We ran DFT (PBEsol) on Ba₂NbO₂F₄ in I4/mmm, No. 139 and found that its volume is 14.7 Å³ per atom.

We ran DFT (PBEsol) on MgZnGa in P4/nmm and found that its volume is 17.6 Å³ per atom.

We ran r2SCAN meta-GGA on RaHBr in P4/nmm, No. 129 and found that its volume is 27.9 Å³ per atom.

When chalcopyrite GaAlAs2 in I-42d is calculated with optB86b-vdW, the volume is 23.1 Å³ per atom.